Computed values

Q: What does DFT-PBEsol give for Mn2P2O7 in C2/m (on the lattice of Co2P2O7)?
A: The net spin moment is 0.91 μB/atom.